DFT results

HSE06 run on zinc-blende CdSe, (110) surface, 10.9-Å-thick slab finished: computed energy band gap = 2.1 eV [lab value: bulk CdSe (zincblende, F-43m): band gap 1.7 eV (300 K)]